Crystal  Symmetry  System  Functional  Remark  Result  measured
MgGeZnO3  P3m1  -  MACE-MPA-0 (machine-learned potential)  -  formation energy from the elements -1.70 eV per atom  -
MnFeNi2  Cmmm  +2.4% biaxial strain in the (100) plane, other dimensions held  DFT-PBEsol  -  magnetic moment 0.00 μB per atom  -
InB5N6  P-62m  external pressure of 4 GPa  GFN1-xTB (tight binding)  doubtful  harmonic average of the effective mass of holes over crystal directions 1.165 m_0  -
ordered MgS0.5Te0.5  P3m1  -  DFT (LDA)  -  lowest Γ-point phonon frequency excluding acoustic modes (imaginary reported as negative) 60.30 cm^-1; mean high-frequency relative permittivity 5.080  -
AlGa5N6  P31m  uniaxial [11-20] strain of -1%  DFT-PBE  -  unit-cell parameter a 5.546 Å; cell length c 5.219 Å; mass per unit volume 5.527 g/cc; mean nearest-neighbour distance 1.934 Å; distance from aluminum to the closest atom in its first coordination shell 1.897 Å; first-shell Al bond distance (max.) 1.907 Å  -
Ti2SrBaO6  Cm  (010) plane strained biaxially by -1.6%  DFT-PBEsol  -  computed Eg 1.92 eV  Ba0.5Sr0.5TiO3 (alloy, Pm-3m): optical gap = 3.05 eV (film, spin-coated at 5500 rpm on Si, annealed at 850 C, Tauc plot from reflectance)
ordered ZrS0.5Se1.5  P-3m1  P-3m1 site ordering, fraction of unlike pairs = 12%  PBE+D3(BJ)  -  average volume per atom 23.7 Å³ per atom  -
Sb2Sn2O7  Fd-3m  -  DFT-PBEsol  -  formation energy from the elements -1.43 eV per atom  -